{"compound": "Zn5Se4Te", "space_group": "R3m, No. 160", "method": "BEEF-vdW", "electron effective mass [m_e]": 0.09}
{"compound": "Al4As3Sb", "space_group": "R3m", "system": "+1% uniaxial strain along [0001]", "method": "N12", "electron effective mass [m_e]": 0.33}